Simulation summary

r2SCAN, harmonic gives Ta2Si in I4/mcm (element: Ta) a r2SCAN rms vibrational amplitude of Ta per Cartesian direction at 298 K of 0.054 Å.